{"formula": "NbNaO₂", "sg": "P6₃/mmc", "xc": "G0W0 from r2SCAN (with r2SCAN's spin-orbit coupling added)", "smallest direct bandgap in single-shot GW (G₀W₀) with spin–orbit effects [eV]": 2.39, "calculated difference between the direct and fundamental band gaps (G0W0+SOC) [eV]": 0.06}
{"formula": "TcReTlO₈", "sg": "P-1", "xc": "r2SCAN+rVV10", "average volume per atom [Å^3/atom]": 16.4}
{"formula": "Co₇Mg₄Ge", "sg": "Amm2", "xc": "DFT (r2SCAN)", "average volume per atom [Å^3/atom]": 13.5}
{"formula": "IrTaSi", "sg": "Pnma", "case": "hydrogen interstitial defect", "xc": "DFT (r2SCAN)", "interstitial hydrogen binding energy [eV]": -0.63, "partial atomic volume of a single added H atom [Å^3]": 1.8, "total magnetic moment of the cell with one extra H atom relative to the pristine cell [μB]": 0.00}
{"formula": "Ti₂FeN₃ (110)", "sg": "P2₁/m", "xc": "DFT (r2SCAN)", "workfunction [eV]": 3.26}
{"formula": "PtK₃O₄ (110)", "sg": "Pnnm", "xc": "DFT (r2SCAN)", "remark": "perhaps lowered by a distortion", "surface formation energy [J/m2]": 0.43}
{"formula": "Ga₃InS₅", "sg": "R32", "xc": "r2SCAN+rVV10", "calculated density [g/cm³]": 3.84, "energy above the lowest-energy combination of other phases [meV per atom]": 75, "cohesive energy of the solid [eV atom⁻¹]": 3.73}
{"formula": "Be2InPN4", "sg": "I-42m", "case": "(101) surface", "xc": "r2SCAN+rVV10", "surface formation energy [J/m2]": 2.41}
{"formula": "TaNTe", "sg": "P4/nmm", "xc": "DFT (r2SCAN)", "average volume per atom [Å^3/atom]": 25.1}
{"formula": "NiCuSb2", "sg": "P-3m1", "xc": "DFT (r2SCAN)", "formation energy per atom [eV atom⁻¹]": -0.13}
{"formula": "Bi₂Al₂Ru₆Ti₆K", "sg": "P-4m2", "xc": "DFT (r2SCAN)", "average volume per atom [Å^3/atom]": 18.4}
{"formula": "Pd₁₀NiBi₅Te₇", "sg": "P3m1", "xc": "DFT (r2SCAN)", "total magnetic moment per atom [μB/atom]": 0.00}
{"formula": "pyrite-type MgSe₂", "xc": "DFT (r2SCAN)", "hydrogenic donor binding energy [meV]": 111.4, "donor Bohr radius [Å]": 6.5, "static dielectric constant for point-charge screening": 10.1}
{"formula": "Mo3Sb4Te3", "sg": "Im-3m", "xc": "r2SCAN+rVV10", "total magnetic moment per atom [μB/atom]": 0.09}
{"formula": "rock-salt ThGe", "xc": "hybrid DFT (HSE06)", "calculated VBM–CBM gap [eV]": 0.00}
{"formula": "W₃Ti₂N₆", "sg": "P6₃/mcm", "case": "spin-unpolarized", "xc": "DFT (r2SCAN)", "formation energy per atom [eV atom⁻¹]": -1.06}
{"formula": "ordered Ge₀.₁₂₅Si₀.₈₇₅O₂", "sg": "P3₁21", "xc": "DFT (r2SCAN)", "average volume per atom [Å^3/atom]": 12.7}
{"formula": "Sc₈BaAs₅Se₅", "sg": "P2/m", "xc": "DFT (r2SCAN)", "total magnetic moment per atom [μB/atom]": 0.00}
{"formula": "GaCd₇Mg₂₃CuO₃₂ (110)", "sg": "Cm", "xc": "DFT (r2SCAN)", "surface formation energy [J/m2]": 1.20}
{"formula": "RuNbB", "sg": "Pmma", "case": "neutral niobium vacancy defect", "xc": "DFT (r2SCAN)", "net moment change per monovacancy (ΔM_vac) [μB]": 0.00}
{"formula": "BiTi₂As", "sg": "P6₃/mmc", "xc": "DFT (r2SCAN)", "D(E_F) [per eV per atom]": 0.39}
{"formula": "IrRu₃Te₆Se₂", "sg": "R-3", "xc": "DFT (r2SCAN)", "B_0 [GPa]": 126}
{"formula": "Sr8Hf3Ge5O24", "sg": "I4/mmm", "xc": "DFT (r2SCAN)", "calculated density [g/cm³]": 6.84, "energy above the lowest-energy combination of other phases [meV per atom]": 27, "cohesive energy of the solid [eV atom⁻¹]": 5.94}
{"formula": "Ti5Pd25Te8", "sg": "I4/m", "case": "(001) surface", "xc": "DFT (r2SCAN)", "r²SCAN adsorption energy E_ads of molecularly adsorbed H₂S [eV]": -0.17}
{"formula": "SnNbTa", "sg": "P4/nmm", "xc": "DFT (r2SCAN)", "shear modulus G [GPa]": 65, "elastic modulus [GPa]": 171}
{"formula": "Pt₅Mn", "sg": "Cmmm", "xc": "DFT (r2SCAN)", "total magnetic moment per atom [μB/atom]": 0.86}
{"formula": "Tl2TiO3", "sg": "Pnma", "case": "(101) surface", "xc": "DFT (r2SCAN)", "surface formation energy [J/m2]": 0.20}
{"formula": "Cd₃Te₂Cl₂", "sg": "P4₂/nmc", "xc": "r2SCAN+rVV10", "calculated VBM–CBM gap [eV]": 1.56}
{"formula": "Rh₂Os₃NiTa₂ (112)", "sg": "P-4m2", "case": "spin-unpolarized", "xc": "DFT (r2SCAN)", "workfunction [eV]": 5.01}
{"formula": "CaGeAs", "sg": "P4/nmm", "xc": "r2SCAN+rVV10", "total magnetic moment per atom [μB/atom]": 0.00}
{"formula": "AuPdTi₆", "sg": "Pm-3", "xc": "DFT (r2SCAN)", "average volume per atom [Å^3/atom]": 16.3}
{"formula": "Tl₂Cd₄Hf₆N₃ (0001)", "sg": "P3m1", "xc": "RPBE", "DFT (RPBE) adsorption energy for O* [eV]": 1.06}